DFT results

Task: estimate the GGA-PBEsol result for a two-dimensional crystal of cadmium iodide (CdI2) (+0.75% in-plane biaxial strain).
Answer: energy relative to the unstrained cell 0.644 meV/atom and mean in-plane stress, positive in tension 0.265 N/m

Q: What does MACE-MPA-0 (machine-learned potential) give for C2Ge2Pb3Sn (Pmm2)?
A: The lowest optical phonon at the zone centre (negative if imaginary) is 33.71 cm⁻¹.

Task: estimate the LAK result for HfMgO6Sc2 (Imm2) (remark: doubtful: it includes the strain energy of another functional's geometry).
Answer: energy of formation -3.55 eV per atom

Q: What does vdW-DF2 give for AgBiO2 (P4mm) (remark: doubtful: it includes the strain energy of another functional's geometry)?
A: The energy of formation is -0.74 eV per atom.

Task: estimate the rSCAN result for Ga2LaO6Y (P4/mmm) (at a pressure of 3 GPa).
Answer: mean electron mass 0.57 electron masses

Q: What does LDA give for C3Ge4Si4Sn3 (R3m) (remark: doubtful: it includes the strain energy of another functional's geometry)?
A: The energy of formation is 0.39 eV per atom.

Task: estimate the GGA-PBEsol result for SiGe (Pmma).
Answer: volume 21.4 Å³ per atom

Q: What does GGA-PBE give for a two-dimensional crystal of tungsten disulfide (WS2)?
A: The electron affinity is 3.87 eV.